First-principles data

ZnCuAl4O8 in F-43m, at 8 GPa / N12-SX / total magnetic moment per atom 0.1 μ_B/atom
Ti₂RuRhCo₂Al₂ in P4̄m2 / DFT (PBEsol) / total magnetic moment per atom 0.0 μ_B/atom